First-principles data

Calculations on the silver lanthanum telluride AgLaTe2 in #166 with optB88-vdW (remark: without LO-TO splitting) yield a top optical phonon of 125 cm-1.

Calculations on Sc3NiCu2 intermetallic in #65 (biaxial ε_∥ = +1.5%, (001) plane) with r²SCAN (remark: without LO-TO splitting) yield a top optical phonon of 234 cm-1.

With HSE06, we obtain for the sodium lithium molybdenum fluoride NaLi2MoF6 in #148 (uniaxial [0001] strain of +3%) (remark: without LO-TO splitting) a top optical phonon of 528 cm-1.

Calculations on the manganese cobalt telluride MnCoTe in #216 (uniaxial [111] strain of +1.5%) with PBEsol (remark: without LO-TO splitting) yield a top optical phonon of 253 cm-1.